DFT results

r2SCAN predicts that Co5Sc12Te (No. 71) has an electrons per atom (filled shells, Te 5p) of 4.6 and a band centre from the Fermi level (filled shells, Te 5p) of -4.78 eV.
r2SCAN+rVV10 predicts that C40H24CuN6O6 (P-1) has a nearest neighbours (H–C) of 1.08 Å, a nearest neighbours (C–C) of 1.21 Å, a nearest neighbours (N–O) of 1.24 Å, a nearest neighbours (N–C) of 1.33 Å and a nearest neighbours (N–Cu) of 2.01 Å.
r2SCAN gives Mn5Ru (No. 65) a bulk modulus of 105 GPa.
r2SCAN predicts that PdRh2Y2 (No. 127) has a quadrupole coupling size (Pd) of 134 MHz and a highest NQR line (Pd) of 40.3 MHz.